First-principles data

Σ3(112) boundary in tungsten (3-fold cell) with F segregated to interstitial site 1, Si to interstitial site 3 and S to the tight substitutional site | r2SCAN (on a learned potential's structure, mesh ang: 24, spin orbit: True) | segregation energy per defect -0.35 eV
a Σ19(116) grain boundary in W with Cl for its roomy atom | HSE06 (on a learned potential's structure, coarse mesh) | segregation energy per defect -3.45 eV